Simulation summary

## Y3BBi (Cmmm)
r2SCAN+rVV10 results
formation enthalpy: -0.57 eV per atom

## CrCoRu2 (P4/mmm)
r²SCAN results
formation enthalpy: 0.13 eV per atom

## NiRh2Pd (P4/mmm)
r²SCAN results
formation enthalpy: 0.07 eV per atom

## Pd25Ge9 (#147)
r²SCAN results
formation enthalpy: -0.44 eV per atom

## La5Ni2In4 (Pbam)
r²SCAN results
formation enthalpy: -0.57 eV per atom

## Al2Te5 (I4/m)
r2SCAN+rVV10 results
formation enthalpy: -0.39 eV per atom

## C12H6N4O2Zn (#7)
r2SCAN+rVV10 results
formation enthalpy: -0.13 eV per atom

## HfVInC (P-6m2)
r²SCAN results
formation enthalpy: -0.56 eV per atom